Computed values

compound; symmetry; system; method; oxygen adsorption energy calculated with the RPBE functional [eV]
Zr₃NbC₄; No. 166; (01-18) surface, slab: large; RPBE; -0.05